First-principles data

Experiment gives MgTa2O6 (P42/mnm) a static permittivity of 30.3 (ceramic, at microwave frequency). Calculations on MgTa2O6 in Pmn21 with DFT-r2SCAN yield a static dielectric constant ε0 of 73.3.